Calculations on an In atom (bonded to 4 O and 1 H; to 6 O without the defect; 1.95 Å from the defect) at an O vacancy holding one H (charge +1; as H on metal; the missing O was bonded to 1 In, 1 Ga and 1 Zn; nearest metals Ga at 1.9 Å, In at 2.2 Å, Zn at 2.2 Å, Ga at 3.4 Å and Ga at 3.6 Å) in amorphous InGaZnO_x (In/Ga/Zn molar ratio 1/4/1) with LAK on r²SCAN geometries (remark: such values missed their lab check, which had only other elements; a learned potential made the glass) yield a quadrupole coupling C_Q of ¹¹⁵In of -200 MHz.
With r2SCAN, we obtain for C substituting for Si at the coincidence interface of C54 TiSi2(001) with N-terminated wurtzite AlN(000-1) (energetically preferred site, 0.79 nm² of interface per solute atom, supercell of 4:9 surface unit cells, rotated 0.1°, strain on AlN 2.5% and 1.9%, cell setting with a shortest and c longest) (remark: an idealized interface, with no sites tried inside the AlN; a lower, rearranged form isn't counted) a shortest C-Si distance from the solute of 1.94 Å, a shortest C-Ti distance from the solute of 2.07 Å, a Bader charge of the C solute of -1.93 e and a Voronoi volume of the C solute of 11.1 Å³.
Calculations on a substitutional Os impurity at the Al site (OsAl) in wurtzite aluminum nitride in P6_3mc (charge +3, spin 1, about C3v symmetry, nucleus: Al with 4 N at 1.84 to 2.03 Å, 3.1 Å from the atom with the most spin, mean of 3 alike) with PBEsol on HSE06 geometries (remark: the isotropic part lacks core polarization) yield an isotropic ²⁷Al hyperfine coupling a of 10.8 MHz and an axial ²⁷Al hyperfine coupling b (A∥ = a + 2b) of 1.82 MHz.
With r²SCAN on r²SCAN+rVV10 geometries, we obtain for an F atom (bonded to Hf, and to Zr of the surface; one of 2 alike) of intact adsorbed HfF4 on hydroxylated m-ZrO2(-111) at a bridging OH coverage of 4.5 nm⁻² (surface coverage 0.75 nm⁻²) (remark: a bond of the surface opens) a Bader charge of F (ground state) of -0.75 e, a Bader charge of F (with the core hole, counting its charge) of 0.00 e, an adsorbate's gain of Bader electrons with the core hole (which overstates the charge transfer) of 0.18 and a range of the initial-state F 1s shifts over the like atoms (highest less lowest) of 0.11 eV.
Calculations on an ordinary Si–O bond near the interface between the SiO2 film and Si0.75Ge0.25(001) strained to match Si (0.8 Å into the amorphous SiO2 from interface 1, total charge 0, reaction: among the atoms of Si-O + HCl, a step that breaks Cl-H and forms Si-Cl and O-H) with RPBE + transition-state theory with a kT/h prefactor (remark: one path at one site in one model; a more direct path may be much lower; not checked against measurements) yield a log10 of the zero-point-corrected forward rate per second (at 125 °C) of -3.3 and a log10 of the zero-point-corrected forward rate per second (at 400 °C) of 3.5.
Calculations on the reaction Mo((CH3)3CN)Cl2* → Mo((CH3)3CN)Cl* + Cl* on Mo(110) with RPBE//rev-vdW-DF2 (remark: this method puts whole depositions too far uphill; a bond is so stretched that an adsorbate may be little more than its pieces) yield a reaction energy (each species adsorbed separately) of -0.78 eV.
Calculations on thermal ALD of MoSi2 on Mo/Si-terminated tetragonal MoSi2(110) from MoCl4, then SiH4, then H2 (doses: 10 Pa for 2 s then 100 Pa for 10 s then 100 Pa for 10 s, with 5 s purges) with a mean-field microkinetic model on RPBE//rev-vdW-DF2 (worse than guessing on published processes) (remark: this model missed its lab check; no growth of MoSi2; that may be false, as this functional puts deposition too far uphill) yield a net Mo growth per cycle (100 °C) of 0.00 atoms/nm² and a net Si growth per cycle (100 °C) of 0.0060 atoms/nm².
Calculations on interstitial Cl diffusion in ruthenium(IV) oxide in P4_2/mnm (at the energy minimum Cl displaces one O atom and sits on its lattice site) with r²SCAN+rVV10 on rescaled r²SCAN geometries (remark: not checked against measurements; run without spin, though r2SCAN would give the crystal moments; an unconverged hop may be higher; reaching this path from the most stable site may cost more) yield a migration barrier for diffusion in three dimensions (without zero-point energy) of 0.89 eV and a migration barrier for diffusion in three dimensions (with zero-point energy from r2SCAN) of 0.88 eV.
Calculations on an O atom (bonded to C and Ti) of intact adsorbed Ti(OMe)4 on HfO2 (amorphous, 6.7 surface OH per nm²) (surface coverage 0.84 nm⁻²) with HSE06 ΔSCF on r²SCAN+rVV10 geometries (remark: its lab check passed, but had no case like this; one small patch, and a learned potential made the glass; a bond of the surface opens) yield a core-level O 1s binding energy (from the vacuum level of the adsorbate-free surface, calibrated to one measured line) of 536.39 eV and a core-level O 1s binding-energy shift (relative to the substrate's own line) of 2.04 eV.
With optB88-vdW//rev-vdW-DF2, we obtain for the reaction Ru(EtCp)2* → Ru(EtCp)* + (EtCp)* on Ru(0001) precovered with 3.8 CO per nm² (1.59 nm² cell) (remark: the same calculation in rev-vdW-DF2 missed its lab check on clean surfaces' barriers; the saddle is mainly another motion than the bond's breaking) an activation barrier from the adsorbed reactant of 1.27 eV.
Calculations on In-site-doped InSb (F-43m) with 2.3×10²⁰ Sn atoms per cm³ (1.56% of that sublattice) (neutral dopants in a periodic supercell, lattice constants fixed at the undoped r2SCAN+rVV10 values, without SOC) with r2SCAN (remark: the same calculation in HSE06 missed its lab check) yield a theoretical change in the band gap (undoped host with as many electrons in jellium) of -0.001 eV.
Calculations on a substitutional Pt impurity at the Ga site (PtGa) in beta-gallium(III) oxide (+1 charge state, on the gallium site with 6 oxygen neighbors between 1.94 and 2.07 Å) with r2SCAN (remark: such values missed their lab check, which had only other elements) yield an initial-state Ga 2p binding-energy shift from the perfect crystal (mean over 2 atoms 3.1 Å from the defect's centre, the lower in value of 2 sorts there) of 0.40 eV, an initial-state Ga 2p binding-energy shift from the perfect crystal (mean over 2 atoms 3.1 Å from the defect's centre, the higher in value of 2 sorts there) of 0.46 eV, an initial-state Ga 2p binding-energy shift from the perfect crystal (one atom 3.3 Å from the defect's centre) of 0.40 eV, an initial-state Ga 2p binding-energy shift from the perfect crystal (mean over 2 atoms 3.4 Å from the defect's centre, the lower in value of 2 sorts there) of 0.35 eV and an initial-state Ga 2p binding-energy shift from the perfect crystal (one atom 3.4 Å from the defect's centre, the higher in value of 2 sorts there) of 0.43 eV.